With r²SCAN ΔSCF on r²SCAN+rVV10 geometries, we obtain for a Ru atom (in C8H10O2Ru; bonded to 6 C, and to 3 Ta of the surface) of the adsorbed product of the step Ru(dmbd)(CO)3 → Ru(dmbd)(CO)2* + CO* (dmbd = 2,3-dimethylbutadiene) on adsorbate-free Ta(110) (adsorbed at an areal density of 0.81/nm²) (remark: not checked against measurements; the product may have lower forms; less sure for a transition metal in a compound) a core-level Ru 3d5/2 binding-energy shift (relative to Ru bonded to 7 C in gaseous Ru(dmbd)(CO)3, after adding the adsorbate-free surface's work function) of -2.45 eV, an initial-state part of the Ru 3d5/2 shift (relative to Ru bonded to 7 C in gaseous Ru(dmbd)(CO)3, after adding the adsorbate-free surface's work function) of 0.18 eV and a final-state (screening) part of the Ru 3d5/2 shift (relative to Ru bonded to 7 C in gaseous Ru(dmbd)(CO)3, after adding the adsorbate-free surface's work function) of -2.63 eV.

Calculations on a Ru atom (in C5H5Ru; bonded to 5 C, and to 3 O of the surface) of the adsorbed product of the step O-H* + RuCp2 → O-Ru(C5H5)* + CpH on hydroxylated α-Al₂O₃(0001) surface with 15.3 bridging OH groups per nm² (adsorbed at an areal density of 0.73/nm²) with PBEsol ΔSCF on r²SCAN+rVV10 geometries (remark: not checked against measurements; the product may have lower forms; less sure for a transition metal in a compound) yield a core-level Ru 3d5/2 binding-energy shift (relative to Ru bonded to 10 C in gaseous RuCp2) of -1.05 eV.

Calculations on a Ru atom (in a molecule with no bond to the surface; bonded to 10 C) of intact adsorbed Ru(EtCp)2 on (0001) surface of ruthenium with every fcc hollow occupied by one hydrogen atom (adsorbed at an areal density of 0.99/nm²) with r²SCAN ΔSCF on r²SCAN+rVV10 geometries (remark: not checked against measurements; a charge-transfer final state, so the main line may lie higher; less sure for a transition metal in a compound) yield a core-level Ru 3d5/2 binding-energy shift (relative to Ru bonded to 10 C in gaseous Ru(EtCp)2, after adding the adsorbate-free surface's work function) of -0.59 eV and a final-state (screening) part of the Ru 3d5/2 shift (relative to Ru bonded to 10 C in gaseous Ru(EtCp)2, after adding the adsorbate-free surface's work function) of -1.17 eV.